Computed values

r²SCAN run on rutile GeO2 (P42/mnm) doped with H on 1.04% of the O sites (7.5×10²⁰ cm⁻³), periodic array of neutral dopants, at the undoped r2SCAN lattice (remark: not checked against measurements) finished: average relative change in lattice parameter for an unconstrained cell = 0.199 %, c-axis strain εc for an unconstrained cell = 0.168 %, fractional change in lattice spacing normal to c if the supercell were relaxed = 0.214 %, linear lattice strain per unit dopant concentration = 2.66 Å3, calculated change in Eg due only to the lattice strain from the dopants = -0.079 eV